{"formula": "single Si atom adsorbed on Ru(0001)", "xc": "r2SCAN+rVV10", "nearest Ru neighbor distance in the transition-state geometry of the most favorable hop [angstrom]": 2.29, "saddle-point height over the outermost atom of the clean surface, lowest-energy hopping path [angstrom]": 1.79, "Bader charge at the saddle point of the lowest-barrier hop [e]": 0.56, "adatom local spin magnetic moment, magnitude, by Hirshfeld analysis at the saddle of the minimum-barrier hop [Bohr magnetons]": 0.00}